Compound, Symmetry, System, Functional, Remark, Result
an adlayer of atomic N on Si/Ti-terminated Ti5Si3(0001), -, 1.44 nm² cell, rev-vdW-DF2, "the surface itself rearranges; may be far too high, as forms that rebuild the surface were set aside", "surface work function at 16.7 adsorbates/nm² 5.52 eV; q_Bader per adsorbate (average, 16.7 nm⁻²) -1.80 e"
"initially bare Ru(10-10), after adsorbing 13.1 F per nm²", -, 0.92 nm² cell, r2SCAN+rVV10, r2SCAN+rVV10's magnetism here may be an artefact; this method missed its lab check on level shifts, work function 6.89 eV; work function change upon surface modification 2.03 eV
adlayer of chd on Rh(100), -, "1.82 nm² cell, chd: 1,3-cyclohexadiene", rev-vdW-DF2, -, "surface work function at 2.8 adsorbates/nm² 3.54 eV; q_Bader per adsorbate (average, 2.8 nm⁻²) -0.28 e"
CuAl2 (copper dialuminide), I4/mcm, "unsupported 1.1-nm-thick nanosheet with (100) faces, made, 11 atomic planes, both surfaces truncated at the Al plane 1.09 Å above the next Al plane, ordered array of 3.5 O adatoms per nm² on the upper surface", r2SCAN, this method missed its lab check on elements' work functions; partly reconstructed from the ideal cut, (Φ_top + Φ_bottom)/2 4.46 eV
"initially bare ZrN(100), after adsorbing 2.4 Br per nm²", -, 0.84 nm² cell, r2SCAN+rVV10, -, work function 4.62 eV; work function change upon surface modification 2.34 eV
Ni (nickel), Fm-3m, "freestanding 0.87-nm-diameter nanowire oriented along the [110] direction, periodic cell containing 14 atoms", r2SCAN on rescaled PBEsol geometries, this method missed its lab check on elements' work functions, work function 4.52 eV
an adlayer of CO on Al/Ru-terminated RuAl(110), -, 1.01 nm² cell, rev-vdW-DF2, -, "surface work function at 11.8 adsorbates/nm² 6.35 eV; q_Bader per adsorbate (average, 11.8 nm⁻²) -0.28 e; surface work function at 12.8 adsorbates/nm² 6.30 eV; q_Bader per adsorbate (average, 12.8 nm⁻²) -0.31 e"
"initially bare cubic TaN(100), after replacing 2.6 N per nm² by 2 O each", -, 0.77 nm² surface cell, r2SCAN+rVV10, "a rebuilt layer, which a real surface needn't reach; r2SCAN+rVV10's magnetism here may be an artefact; the starting surface has a lower form", work function 4.46 eV; work function change upon surface modification 1.34 eV
Cp/Ir(100), -, surface cell area 1.86 nm², rev-vdW-DF2, -, "surface work function at 2.1 adsorbates/nm² 4.05 eV; q_Bader per adsorbate (average, 2.1 nm⁻²) -0.24 e; surface work function at 2.7 adsorbates/nm² 3.85 eV; q_Bader per adsorbate (average, 2.7 nm⁻²) -0.28 e; surface work function at 3.2 adsorbates/nm² 3.73 eV; q_Bader per adsorbate (average, 3.2 nm⁻²) -0.32 e"